1. monoclinic CuAlSSe (Cc, No. 9), tin at the aluminum position (Sn$_{\mathrm{Al}}$), 1 of 10 replaced: rMS-RPBEl total spin magnetic moment of the cell 0.997 μ_B, maximum local spin moment 0.178 μ_B
2. monoclinic Y$_{2}$VO$_{5}$ (C2/c, No. 15), iron at the vanadium position (Fe$_{\mathrm{V}}$), 1 of 4 replaced: PBEsol+U total spin magnetic moment of the cell 7 μ_B, maximum local spin moment 4.088 μ_B
3. Ba2LaTaO6 (R-3), Ir substituting for Ta, 1 in 4: r2SCAN+D3(BJ)-ATM total spin magnetic moment of the cell 2 μ_B, maximum local spin moment 1.017 μ_B
4. trigonal Zn$_{3}$S$_{2}$Se (P31m, No. 157), antimony at the zinc position (Sb$_{\mathrm{Zn}}$) (next to 4 S), 5.56% Sb substitution: PBEsol+D3(BJ) total spin magnetic moment of the cell 1 μ_B, maximum local spin moment 0.560 μ_B